hybrid DFT (HSE06) predicts that monoclinic ordered Si1.5Ge0.5C3 (Cm, no. 8) (under biaxial strain of +1.5% in the (100) plane, other dimensions fixed) has a calculated minimum vertical band gap of 1.942 eV, a strain energy of 7.684 meV atom⁻¹ and an average in-plane stress (tensile positive) of 7.914 GPa.